| Crystal | Space group | Method | ρλ product along the least favorable axis [×10⁻¹⁶ Ω m²] |
|---|---|---|---|
| MnAl5 | P6322, hexagonal | DFT (r2SCAN) | 23.6 |
| YMgPt2P2 | P63/mmc, hexagonal | DFT (r2SCAN) | 17.5 |